Simulation summary

According to DFT (r2SCAN), ZrCuSiAs-type ZnLaAsO (No. 129) has a total magnetic moment per atom of 0.0 Bohr magnetons per atom. At the DFT (r2SCAN) level, AuAg$_{2}$Ti (No. 10) shows a total magnetic moment per atom of 0.0 Bohr magnetons per atom. According to DFT (r2SCAN), Cu$_{3}$PdAs (No. 129) has a total magnetic moment per atom of 0.0 Bohr magnetons per atom. At the DFT-PBEsol level, Sc$_{4}$As$_{3}$Se (No. 187) shows a total magnetic moment per atom of 0.0 Bohr magnetons per atom. According to r2SCAN+rVV10, ordered Ge$_{0.125}$Si$_{0.875}$ (No. 55) has a total magnetic moment per atom of 0.0 Bohr magnetons per atom. According to r2SCAN+rVV10, InNb$_{4}$Na (No. 129) has a total magnetic moment per atom of 0.0 Bohr magnetons per atom. According to r2SCAN+rVV10, La3BiO2S4 (P21/m) has a total magnetic moment per atom of 0.0 Bohr magnetons per atom. At the DFT (r2SCAN) level, HfZnSiO$_{4}$F$_{2}$ (No. 33) shows a total magnetic moment per atom of 0.0 Bohr magnetons per atom. According to DFT (r2SCAN), Ni$_{4}$Co$_{4}$Sc$_{5}$Si$_{2}$ (No. 88) has a total magnetic moment per atom of 0.2 Bohr magnetons per atom. At the DFT (r2SCAN) level, VBi$_{9}$O$_{16}$ (No. 81) shows a total magnetic moment per atom of 0.0 Bohr magnetons per atom. At the DFT (r2SCAN) level, Sn$_{3}$Ni$_{5}$Li (No. 156) shows a total magnetic moment per atom of 0.0 Bohr magnetons per atom. At the hybrid DFT (HSE06) level, GeSi4C5 (I-4) shows a total magnetic moment per atom of 0.0 Bohr magnetons per atom. According to DFT (r2SCAN), ZrTa2O7 (Pnna) has a total magnetic moment per atom of 0.0 Bohr magnetons per atom. According to DFT (r2SCAN), YMnBi2 (P4/nmm) has a total magnetic moment per atom of 0.0 Bohr magnetons per atom. At the DFT (r2SCAN) level, ordered Ba$_{0.5}$Sr$_{1.5}$GaNbO$_{6}$ (No. 72) shows a total magnetic moment per atom of 0.0 Bohr magnetons per atom. According to DFT (r2SCAN), Y23Ir20 (P-1) has a total magnetic moment per atom of 0.0 Bohr magnetons per atom.